[rev-vdW-DF2//r2SCAN+rVV10] Ge(100)-(2×1) whose dimer atoms each bear one Cl, after 12.5 O per nm² have adsorbed, removal of one surface atom as GeO(g), periodic surface cell, 1.28 nm² in area (remark: not checked against measurements; a rebuilt layer, which a real surface needn't reach; an upper bound): removal energy at the easiest site found, with any ligands taken from the surface = 2.83 eV